formula & system & functional & C-H distance in the transition state (breaking bond) [Å] & magnitude of the transition state's imaginary frequency (rigid slab) [cm-1] & net Bader charge on the adsorbate in the transition state [e] & zero-point correction to the forward barrier [eV] \\
\hline
reaction Ir(EtCp)(cod)* → Ir(cyclo[C(CHCH3)CHCHCHCH])(cod)* + H* on Ir(111) & cod: 1,5-cyclooctadiene & rev-vdW-DF2 & 1.53 & 829 & 0.33 & -0.23 \\
dissociation of adsorbed cyclo[C(CH$_{2}$CH$_{3}$)CH$_{2}$CH$_{2}$CH$_{2}$CH$_{2}$CH] into cyclo[C(CH$_{2}$CH$_{3}$)CH$_{2}$CH$_{2}$CH$_{2}$CHCH]* and H* on Mo(111) & - & rev-vdW-DF2 & 1.50 & 830 & -0.91 & -0.12 \\
dissociation of adsorbed cyclo[CCHCHCHCHCH] into cyclo[CCCHCHCHCH]* and H* on Rh(111) & - & rev-vdW-DF2 & 1.47 & 640 & -0.22 & -0.12 \\
decomposition of surface-bound CCCCHO to surface-bound CCCCO and hydrogen adatom on Ru(10$\bar{1}$1) & - & rev-vdW-DF2 & 1.46 & 498 & -1.12 & -0.16 \\
the reaction C2H5* → C2H4* + H* on Cu(111) & - & rev-vdW-DF2 & 1.56 & 988 & -0.22 & -0.14 \\